Computed values

| Compound | Symmetry | Theory | Remark | Result |
|---|---|---|---|---|
| lanthanum copper palladium oxide La₂CuPdO₆ | R3̄, rhombohedral | r²SCAN | has imaginary modes | lowest phonon frequency ω_min (imaginary shown as negative) -23 cm-1 |
| BaTeSe₂ | Pm, monoclinic | r2SCAN+rVV10 | has imaginary modes | lowest phonon frequency ω_min (imaginary shown as negative) -104 cm-1 |
| scandium tantalum sulfide ScTaS₄ | P2/m, monoclinic | r2SCAN+rVV10 | has imaginary modes | lowest phonon frequency ω_min (imaginary shown as negative) -115 cm-1; largest phonon frequency in the Brillouin zone 388 cm-1; highest zone-center longitudinal optical phonon frequency 376 cm-1 |
| palladium indium fluoride Pd₂InF₈ | C2/m, monoclinic | r2SCAN+rVV10 | has imaginary modes | lowest phonon frequency ω_min (imaginary shown as negative) -118 cm-1 |